According to DFT (PBEsol), B2 TiPt (Pm$\bar{3}$m, #221) has a ΔE$_{f}$ of -0.78 eV atom⁻¹. At the DFT-LDA level, Al$_{2}$Si$_{2}$O$_{7}$ (Fd$\bar{3}$m, #227) shows a ΔE$_{f}$ of -2.99 eV atom⁻¹. Experiment gives Al2Si2O7 (metakaolinite) a formation enthalpy of -792.7 kcal/mol (298 K). At the PET-OMAD-S (machine-learned potential) level, Al$_{3}$GaPAs$_{3}$ (Cm, #8) shows a ΔE$_{f}$ of -0.43 eV atom⁻¹. According to SevenNet-l3i5 (machine-learned potential), Cu$_{2}$GaAlO$_{4}$ (P$\bar{3}$m1, #164) has a ΔE$_{f}$ of -1.70 eV atom⁻¹.